- NaNiSn3O8 (space group Cm): PBE+U ΔH_f -1.82 eV per atom
- orthorhombic O₆RuSr₂Zr (space group Pmna, orthorhombic): SevenNet-l3i5 (machine-learned potential) volume per atom 13.5 A^3/atom
- paraelectric lithium niobate: HSE06@PBE calculated E_gap 4.45 eV [lab value: LiNbO3 (R3c): optical gap 3.7 eV (single crystal)]
- cubic perovskite barium titanate, -1% biaxial strain in the (111) plane: MACE-MPA-0+D3(BJ) (machine-learned potential) strain-induced change in total energy 3.220 meV atom⁻¹, mean in-plane stress (negative in compression) -4.080 GPa
- cubic Al₄As₃P (space group P-43m, cubic): LDA ΔH_f -0.50 eV per atom
- Na3ZnYSe4 (space group P-43m): PBE electron effective mass 0.57 mₑ
- trigonal CGeSnZr (space group P3m1, trigonal): MACE-MPA-0 (machine-learned potential) (remark: doubtful: it includes the strain energy of another functional's geometry) ΔH_f 0.31 eV per atom
- TiSi2O6 (space group C222), C222 order with 33% unlike pairs: SevenNet-l3i5 (machine-learned potential) ΔH_f -2.84 eV per atom